DFT results

Within r2SCAN, a Zn atom (with a share of the trapped electrons; neighbours O at 1.88 Å; H at 1.64 Å; nearest metal In at 2.58 Å; 1.64 Å from the defect) at an O vacancy holding one H (charge -1; as H on metal; the missing O was bonded to 1 Ga and 2 Zn; nearest metals Zn at 1.8 Å, Zn at 2.5 Å, Ga at 2.7 Å, Zn at 3.4 Å and Ga at 3.8 Å) in a-InGaZnO₄ (low density, 5.53 g/cc) (remark: such values missed their lab check; a learned potential made the glass; metals trap two of the electrons, and in HSE06 such forms are almost never as stable as charge +1) is found to have a quadrupole coupling C_Q of ⁶⁷Zn of 50.0 MHz and a field-gradient asymmetry η of 0.13.